Simulation summary

With r2SCAN+rVV10, we obtain for RbKMgCl4 (I4mm) an electron DOS effective mass of 0.42 m_e, a conduction band effective density of states Nc at 300 K of 6.8e+18 per cm³, a ΔE to next CB of 0.93 eV, a hole mass of 3.8 m_e, a hole density-of-states effective mass of 5.7 m_e and a valence-band effective DOS at 300 K of 3.4e+20 per cm³.